{"formula": "rhombohedral Sr2Ga2Se", "sg": "No. 166", "xc": "r²SCAN+rVV10", "net magnetic moment [μB per atom]": 0.00}
{"formula": "monoclinic IOCl", "sg": "No. 4", "xc": "r²SCAN+rVV10", "net magnetic moment [μB per atom]": 0.00}
{"formula": "trigonal ordered Rb0.5Na0.5ZnBi", "sg": "No. 164", "xc": "r2SCAN meta-GGA", "formation energy [eV per atom]": -0.33}
{"formula": "CsRb(N3)2", "sg": "P4/mcc", "xc": "HSE06 hybrid DFT", "calculated band gap [eV]": 5.55}
{"formula": "cubic K2UZrO6", "sg": "No. 225", "xc": "DFT-LDA", "calculated band gap [eV]": 2.22}
{"formula": "monoclinic MgNb2O4", "sg": "No. 12", "xc": "r2SCAN meta-GGA", "net magnetic moment [μB per atom]": 0.00}
{"formula": "rhombohedral BaReN3", "sg": "No. 160", "case": "temperature: 300, grain: 50", "xc": "Boltzmann equation in PET-MAD, on a structure that the potential relaxed and DFT didn't", "share of the lattice thermal conductivity that is tunnelling between modes at 300 K by the Boltzmann equation in a learned potential [%]": 2, "share of the heat-carrying phonons' scattering that is by four-phonon collisions at 300 K by the Boltzmann equation in a learned potential [%]": 5, "free path beyond which half of the heat is carried at 300 K by the Boltzmann equation in a learned potential [nm]": 44.4, "mean lattice thermal conductivity in grains of 50 nm at 300 K by the Boltzmann equation in a learned potential [W/(m K)]": 10.29}
{"formula": "orthorhombic LuWRe", "sg": "No. 74", "xc": "isotropic Eliashberg theory in PBEsol", "superconducting temperature by isotropic Eliashberg theory [K]": 0.0}
{"formula": "Cd(OH)2", "sg": "P-3m1", "xc": "r²SCAN+D4", "net magnetic moment [μB per atom]": 0.00}
{"formula": "rhombohedral YOCl (yttrium oxychloride)", "sg": "No. 166", "xc": "r2SCAN meta-GGA", "holes' distance to the next band at their edge [eV]": 0.49, "electrons' least distance to the next band, among the states near their edge [eV]": 1.41, "holes' least distance to the next band, among the states near their edge [eV]": 0.39, "mean mass of the heavier carrier in r2SCAN [mₑ]": 2.38, "ratio of the heavier carrier's mean mass to the lighter one's in r2SCAN": 1.82}
{"formula": "orthorhombic Tl3I2Br", "sg": "No. 65", "xc": "r²SCAN+rVV10", "net magnetic moment [μB per atom]": 0.00}
{"formula": "rhombohedral Ba2PbTeO6", "sg": "No. 148", "xc": "HSE06 hybrid DFT", "calculated least direct gap [eV]": 4.15, "density [g/cm³]": 7.24, "energy above competing phases [meV/atom]": -13}